Computed values

wurtzite GaN (P63mc), B on Ga's site next to Mn on Ga's site, charge +2, spin 1, about Cs symmetry, nucleus: Mn with 4 N at 1.69 to 1.85 Å, part of the defect and with the most spin | r2SCAN on HSE06 geometries (remark: transition-metal guests' couplings missed their lab check; the orbital term is left out, and may be large) | A_iso(⁵⁵Mn) -59.8 MHz | axial hyperfine constant b(⁵⁵Mn) (A∥ = A_iso + 2b) -26.9 MHz
beta-gallium oxide (#12), H_i–Li_Ga complex, Ga site type: 4 × O at mean 1.84 Å, spin polarization 1 μB at q = 0 and 0 μB at q = -1 | DD-r2SCAN (remark: the host also self-traps holes; such values missed their lab check) | Eem for hole capture at q = -1 (vertical, if radiative) 0.84 eV | vertical optical ionization energy, hole to the valence band, initial charge state 0 3.59 eV
non-crystalline Ga-Zn oxide of metal composition Ga:Zn = 1:1, Zn atom (with a share of the trapped electrons; neighbours O at 1.99, 2.03 and 2.13 Å; nearest metal Zn at 2.63 Å; 1.54 Å from the defect) at an O vacancy (charge 0; the missing O was bonded to 1 Ga and 3 Zn; nearest metals Zn at 1.5 Å, Zn at 1.6 Å, Zn at 1.9 Å, Ga at 1.9 Å and Zn at 3.7 Å) | DFT (r2SCAN) (remark: a learned potential made the glass) | ns(defect) − ns(no defect) within the same atom's sphere 0.04
Ag substituting for Cu at the Σ5 (310)[001] symmetric tilt grain boundary in θ-CuAl2, with 2.2 solute atoms per square nanometre | PBEsol + Landauer transport (remark: the same calculation in r2SCAN missed its lab check on pure metals' clean boundaries; may include another fault beside the boundary; may not be converged) | added area-specific resistance vs. the undoped boundary 0.007 fΩ m² | specific resistance 0.454 fΩ m² | mean electron reflection probability 30.2 % | Landauer conductance per unit area 0.6666 ×10¹⁵ S/m²
gas-phase reaction of RuCl2(CO)2 with N2H4 giving the oxidative-addition product Ru(NH2)2Cl2(CO)2 | ωB97X-D3(BJ) | entropy of reaction at 298 K and 1 bar -172.0 J/(mol K) | ZPE contribution to the enthalpy of reaction 1.3 kJ/mol
Si(OH)3-Si(OH)3 as a silicon cluster model, Si-Si bond oxidized by HO2⁻(aq), extra explicit H2O: 3, etchant: 1 mol/L, reaction type: multistep oxidation | ωB97M-V/C-PCM//B3LYP-D4 (remark: this method missed its lab check; the change with temperature is unreliable) | log10 of the reaction rate per bond in 1/s from the Eyring equation at 80 °C with 1 M etchant 9.6
β-Si3N4(0001) with 6.0 NH2 and 6.0 NH per nm², etch step (*N)2(*NH)SiF + HF(g) → (*N)(*NH)SiF2 + *NH (HF breaking the Si-N back bond (to *N)), 1.50 nm² cell | rev-vdW-DF2//r2SCAN+rVV10 (remark: not checked against measurements) | E_ads of the reactant prior to reaction (more negative = stronger binding) -0.74 eV | reaction energy relative to the separated reactants 0.23 eV | ΔE_rxn (separated reactants → product, most favourable site found) -0.11 eV
wurtzite OZn, Tc dopant on a Zn site, charge +1, spin 2, about Cs symmetry, nucleus: O with 3 Zn at 1.99 to 2.01 Å and 1 Tc at 2.10 Å, 2.1 Å from the atom with the most spin | PBEsol on HSE06 geometries | isotropic hyperfine parameter a for ¹⁷O -0.30 MHz | axial component of the ¹⁷O hyperfine tensor, (A∥ − A_iso)/2 1.42 MHz | eQV_zz/h at the ¹⁷O nucleus -0.39 MHz | site spin magnetisation (Voronoi-cell integration) 0.059 electrons
NiGe (nickel germanide) (#62), MnP prototype, b < a < c setting, [100] tensile loading, other stresses relaxed to zero | DFT (r2SCAN) | elastic strain energy per atom under a tensile strain of 26.2% 178.8 meV atom⁻¹ | elastic strain energy per atom under a tensile strain of 27.5% 190.0 meV atom⁻¹
first transition state in the aqueous cleavage of the W-O bond of WO2(OH)-OWO2OH (a cluster model of WO3) by NH2OH (by its O), 3 further explicit waters, etchant at 1 mol/L, a path on which the metal first binds the new group; at this point: W-O forms and H transfer | ωB97M-V/SMD//B3LYP-D4 | Wiberg index of the developing W···O bond 0.14
gaseous Si(NEtMe)(OMe)2, name: (ethylmethylamido)dimethoxosilicon | G0W0@ωB97X-D3(BJ)//ωB97X-D3(BJ) (remark: not checked against measurements) | IE of occupied level 25, numbered from the top with degenerate levels merged 27.7 eV | IE of occupied level 26, numbered from the top with degenerate levels merged 30.8 eV | IE of occupied level 27, numbered from the top with degenerate levels merged 31.3 eV
H-covered Ge(001)-2×1, reaction Ga(CH3)3(g) + H* → Ga(CH3)2* + CH4(g) (exchange with a surface group; the two bonds swap partners) at a surface Ge atom, 2.56 nm² cell | r2SCAN+rVV10 | d(Ga–Ge) at the TS (bond formed) 2.76 Å | d(C–H) at the TS (bond formed) 1.58 Å | TS bond length of the Ga–C bond that is cleaved 2.16 Å | TS bond length of the Ge–H bond that is cleaved 1.87 Å | lower bound on the imaginary mode frequency at the first-order saddle point 1049 cm⁻¹
amorphous In-Ga-Zn oxide (In:Ga:Zn = 1:4:1), O atom (bonded to 2 In and 2 Ga; 3.41 Å from the defect) at interstitial H (charge -1; as a hydroxyl; nearest metals Zn at 2.3 Å, Ga at 2.3 Å, In at 2.5 Å, Ga at 2.8 Å and Ga at 3.0 Å) | DFT (r2SCAN) (remark: such values missed their lab check; a learned potential made the glass; metals trap two of the electrons, and in HSE06 such forms are almost never as stable as charge +1) | ¹⁷O QCC (C_Q) 3.89 MHz | electric field gradient asymmetry parameter 0.53
calcium-doped InP (F-43m) with a dopant concentration of 6.1×10²⁰ atoms/cm³ (3.12% of the indium replaced), periodic dopant array, charge state q = 0, cell fixed to the undoped r2SCAN+rVV10 lattice, no SOC | HSE06 on r2SCAN geometries (remark: not checked against measurements) | free-hole-to-acceptor ratio p/NA 1 | theoretical band gap of the pristine host 1.393 eV
hydroxylated α-cristobalite SiO2(101) (single silanols, 4.9 OH/nm²), C atom (in C4H13N2OSi; bonded to 3 H and N; one of 4 alike) of the adsorbed product of the step O-SiH(NMe2)2* + H2O2 → O-Si(NMe2)2(OH)* + H2O (earlier: SiH(NMe2)3 binds at O-H and loses NMe2 as HNMe2), coverage 0.61 × 10¹⁴ cm⁻² | PBEsol ΔSCF on r2SCAN+rVV10 geometries (remark: its lab check passed, but had no case like this; the product may have lower forms) | binding energy Eb of the carbon 1s level with respect to the vacuum level of the surface without adsorbates (calibrated to one measured line) 291.31 eV
chlorine interstitial (Cl_i) in low-density amorphous InGaZnO4, density 4.75 g/cc, site-averaged | DFT (r2SCAN) (remark: a learned potential made the glass; not checked against measurements; a lower hop is often missed; one hop doesn't show how mobile it is) | lowest Em for one Cl hop, q = -1 0.77 eV
W diffusion along the Σ3 (111)[1-10] symmetric tilt grain boundary in fcc Rh | DFT-PBEsol (remark: the same calculation in r2SCAN missed its lab check) | energy of W in the substitutional position above its ground-state configuration there 0.00 eV | energy of the W–vacancy complex on Rh sites above the most stable W configuration there 1.69 eV
gaseous MoCl3F2 | ωB97X-D3(BJ) | permanent electric dipole moment (μ) 0.21 D
the reaction Mo(PF3)2* → Mo(PF3)* + PF3* on Si-terminated Mo5Si3(110) | harmonic transition-state theory on r2SCAN+rVV10//rev-vdW-DF2 (remark: the same calculation in rev-vdW-DF2 missed its lab check on barriers; an earlier saddle may be higher) | log10 kf(200 °C) in s⁻¹ -7.7 | log10 kf(300 °C) in s⁻¹ -4.1 | log10 kf(400 °C) in s⁻¹ -1.6
clean (110) surface of molybdenum, band of the C-C stretch of CH3 bonded to C (mixed with the C-C stretch of C bonded to three C and Ru; the lower in wavenumber of 2 such; one mode per cell) at the reacting site after the step Ru(dmbd)(CO)3 → Ru(dmbd)(CO)2* + CO* (dmbd = 2,3-dimethylbutadiene), computational cell 1.1 nm² in area | DFT-PBEsol (remark: such values missed their lab check in r2SCAN+rVV10; the product may have lower forms) | harm. freq. 717 cm⁻¹
C-type lanthanum oxide, Mg_La, Wyckoff 8a site, 6-fold coordinated by O, mean neighbour distance 2.45 Å | hybrid DFT (HSE06) (remark: r2SCAN misplaces the host's 4f levels; the host's gap may be too narrow; not checked against measurements) | ε(2+/+) − Ev 0.83 eV | Ec − ε(2+/+) 4.11 eV | ε(+/-) − Ev 1.30 eV | Ec − ε(+/-) 3.64 eV
zircon-type ZrSiO4, Al_Si–Al_Si complex, charge -1, spin 1/2, about Cs symmetry, nucleus: Zr with 8 O at 2.08 to 2.32 Å, 2.22 Å from the atom with the most spin | PBEsol on HSE06 geometries (remark: this charge is never the stable one; the isotropic part lacks core polarization) | Zr-91 spin-dipolar hyperfine constant A_dip (A∥ = A_iso + 2A_dip) 0.30 MHz
the reaction Ru(CH2CHCHCH2)(PhEt)* → Ru(CH2CHCHCH2)* + PhEt* on Ru(10-15) precovered with 5.9 CO per nm², 1.69 nm² cell, PhEt: ethylbenzene | RPBE//rev-vdW-DF2 (remark: an adsorbed state may be short-lived; the saddle is mainly another motion than the bond's breaking) | energy barrier for the surface reaction from the adsorbed initial state 0.06 eV
Mn_2 cluster adsorbed on Pt(111), lowest-energy flat-lying configuration | r2SCAN+rVV10 | shortest Mn-Mn distance in the cluster 3.03 Å | nearest-neighbor distance to a surface Pt atom 2.50 Å | net Bader charge of the cluster 1.63 e | cluster net spin magnetic moment from Hirshfeld analysis 0.0 μ_B | adhesion energy of the cluster to the support, without cluster relaxation energy (positive = attractive) 8.05 eV
fcc gold, V_Au–Ga_Au complex, in the energetically most favorable arrangement on its migration route | DFT-PBEsol (remark: a rival form or path lies close; this method missed its lab check) | algebraically smallest eigenvalue of Pij, the elastic dipole tensor (positive if the crystal expands) -9.6 eV | intermediate principal elastic dipole component (sign convention: positive = expansive) -9.3 eV | P1 (elastic dipole principal values ordered P1 ≥ P2 ≥ P3, positive for dilatation of the crystal) -9.1 eV
ordered Hf0.5Zr0.5O2 (#7), F_O, O position, neighbour shell 1 Hf + 2 Zr averaging 2.11 Å, spin moment 1 μB at q = 0, 0 μB at q = -1 | DD-r2SCAN (remark: a lower electronic state was found; such values missed their lab check) | relaxation energy in charge state 0, from the equilibrium geometry of charge state -1 1.38 eV | Huang–Rhys factor S for relaxation in charge state 0 from the geometry of charge state -1 49 | effective vibrational quantum ħΩ at charge 0 along the generalized coordinate Q between charge states 0 and -1 24 meV | relaxation energy in charge state -1, from the equilibrium geometry of charge state 0 0.87 eV | Huang–Rhys factor S for relaxation in charge state -1 from the geometry of charge state 0 26 | effective vibrational quantum ħΩ at charge -1 along the generalized coordinate Q between charge states 0 and -1 26 meV
wurtzite aluminum nitride (#186), Zr_Al–O_N complex, charge +1, spin 1/2, about Cs symmetry, nucleus: Al with 4 N at 1.86 to 1.93 Å, 2.95 Å from the atom with the most spin, mean of 2 alike | hybrid DFT (HSE06) | ²⁷Al nuclear quadrupole coupling constant (NQCC) -5.29 MHz | asymmetry parameter η 0.77 | site spin magnetisation (Voronoi-cell integration) 0.013 electrons | PAW-sphere s spin population of the atom 0.001 electrons | d-orbital spin population in the atom's PAW sphere 0.002 electrons
W2C (ditungsten carbide) (#162), nitrogen trapped by the carbon vacancy, energetically preferred inequivalent C site, N surrounded by 6 W, with vacancy formation, μ(N) set by NH3 giving off H2, removed C relative to the element | PBEsol on rescaled r2SCAN geometries (remark: not checked against measurements) | solution energy E_sol excluding zero-point energy 0.88 eV | impurity solution energy after r2SCAN zero-point correction 0.48 eV
interstitial O in amorphous Ga-Zn oxide (Ga:Zn = 5:1) | HISS (remark: a learned potential made the glass; not checked against measurements; it may sooner change its charge at most sites; a lower hop is often missed) | standard deviation over sites of the lowest single-hop barrier (charge 0, the O-O bond passes to another pair of O) 0.30 eV
NiAl (Pm-3m), randomly placed Si atoms on Al sites, 25.0 per 100 lattice sites, or 50% of the Al sites | DFT-PBEsol | volumetric mass density 6.36 g/cm³ | volume dilatation referred to a perfect lattice of as many sites (uncertain by no less than 0.5 percentage points) -3.6 %
HfO2/SiO2 on Si0.5Ge0.5(001) strained to Si, model's 9 O atoms bonded to two Hf and one Si in the amorphous HfO2 in a stack | PBEsol on HSE06 geometries (remark: atoms' shifts narrowly missed their lab check; one small model of the interface; the alloy is an ordered stand-in; includes this model's interface dipole) | average initial-state O 1s core-level shift relative to the mean binding energy inside the amorphous SiO2 on the top surface of the channel 0.18 eV | lowest oxygen 1s binding-energy shift without final-state effects, measured from the mean line position inside the amorphous SiO2 on the channel's upper surface -0.25 eV | maximum initial-state (IS) O 1s core-level binding-energy shift, with zero at the mean line inside the a-SiO2 film on the top surface of the channel 0.41 eV
Al(N(CH3)2)3I* ⟶ Al(N(CH3)2)3* + I* over Al/Cu-terminated η2-CuAl(001) (cell axes b < c < a) | rev-vdW-DF2 (remark: this method puts whole depositions too far uphill) | energy of reaction with all species adsorbed separately -0.04 eV